crystal & system & method & remark & result \\
\hline
Ru(0001) with one hcp-bound O atom per four top-layer Ru atoms (2×2 periodicity) & C atom (bonded to 2 H and 2 C; one of 2 alike) of intact adsorbed Ru(EtCp)2, at a coverage of 0.99/nm² & RPBE ΔSCF on r2SCAN+rVV10 geometries & its lab check passed, but had no case like this & binding energy E$_{b}$ of the carbon 1s level with respect to the Fermi energy after calibration to one experimental line 284.95 eV \\
uncovered W(110) surface & reaction AlMe2* → AlMe* + Me* (further dissociation; following AlMe3 → AlMe2* + Me*; the grafted Al is bonded to four W of the surface), 1.13 nm² slab cell & r2SCAN+rVV10 & - & ΔZPE of the activation barrier, relative to the path's initial state -0.01 eV; change in zero-point energy on reaction 0.00 eV \\
slab model of the orthorhombic Pca21 HfO$_{2}$ (101) surface (free-standing, 8 cation layers) & polar direction [001], HCl taken up on top and bottom (3 each per 36 Å² cell), faces identified by the polarization of the freshly cut slab & r2SCAN+rVV10 & not checked against measurements; the film left that phase as it relaxed, and what it became depends on the search & ECoN in cation layer 7 (numbered from the positive face of the polarization) 6.3; ECoN in cation layer 8 (numbered from the positive face of the polarization) 6.3 \\
isolated neutral Ir–Tl atom pair & lowest-energy state found, classical scattering from the repulsive branch, as a function of c.m. collision energy & scalar-relativistic ωB97M-V & not checked against measurements & momentum-transfer cross section at 100 eV 5.96 Å²; momentum-transfer cross section at 300 eV 3.96 Å²; momentum-transfer cross section at 1000 eV 2.34 Å²; momentum-transfer cross section at 3000 eV 1.36 Å² \\
transfer of one H atom from adsorbed cyclo[C(CH$_{2}$CH$_{3}$)CH$_{2}$CH$_{2}$CH$_{2}$CH] to the surface, giving cyclo[C(CH$_{2}$CH$_{3}$)CH$_{2}$CH$_{2}$CHCH]*, on the silicon-terminated (111) facet of CoSi$_{2}$ & - & optB88-vdW//rev-vdW-DF2 & not checked against measurements & Δ$_{r}$E for separately adsorbed species -0.02 eV \\
AlMe2(OiPr) adsorbed on Ge(100)-(2×1), with one H on each dimer atom & coverage 0.78 per nm², reacted: its O on 1 Ge, its Al on 1 Ge, inserted into a surface bond, and in the surface 1 Ge-Ge bond opened & RPBE-D3//r2SCAN+rVV10 & not checked against measurements; counts from the monomer, though the vapour can be largely dimers; other products may be lower & reactive adsorption energy from the gas (negative if exothermic) -0.54 eV \\
AlN(0001) surface (3/4 ML NH$_{2}$ + 1/4 ML NH$_{3}$ atop Al) bearing N-MoF$_{5}$* formed from N-H* and MoF$_{6}$ with release of HF & H2 adsorbed, lateral cell area: 1.00 nm² & transition-state theory on r2SCAN+rVV10 & not checked against measurements; the polar slab has an unscreened field; the precursor's own reaction is doubtful; the reference surface relaxed to a lower form & log10 of the molecular desorption rate constant in s⁻¹ at 350 °C 13.1; log10 of the molecular desorption rate constant in s⁻¹ at 450 °C 13.1 \\
non-crystalline In–Ga–Zn oxide with [In]:[Ga]:[Zn] = 2:3:1 & O atom (of a hydroxyl; neighbours In at 2.15 Å (which has 6 O), In at 2.24 Å (6 O), In at 2.39 Å (5 O); H at 0.981 Å; 0.98 Å from the defect) at interstitial H (charge +1; as a hydroxyl; nearest metals Ga at 2.6 Å, In at 2.6 Å, Ga at 2.7 Å, In at 2.8 Å and In at 3.0 Å) & r2SCAN ΔSCF & a learned potential made the glass; without the cell's charged background, about 0.2 eV higher per unit of positive charge & XPS chemical shift ΔE$_{b}$ of the O 1s level relative to its mean in the defect-free film 1.42 eV \\